Computed values

Al(hfac)I adsorbed on Al-terminated θ-CuAl2(001), hfac: hexafluoroacetylacetonate by rev-vdW-DF2 => longest C-C bond length within the adsorbate 1.53 Å, longest C-F bond length within the adsorbate 1.37 Å
cyclo[CH2CH2CH2CH2CH2] adsorbed on Si-terminated PtSi(011) (axes b < a < c) by rev-vdW-DF2 => longest C-C bond length within the adsorbate 1.56 Å